Calculated properties

Compound; Space group; Theory; Spectral reflectance R(λ) at 450 nm [%]; Spectral reflectance R(λ) at 550 nm [%]; Spectral reflectance R(λ) at 633 nm [%]; Spectral reflectance R(λ) at 650 nm [%]
Au8GeSb2; C2/m; r2SCAN; 70; 75; 75; 75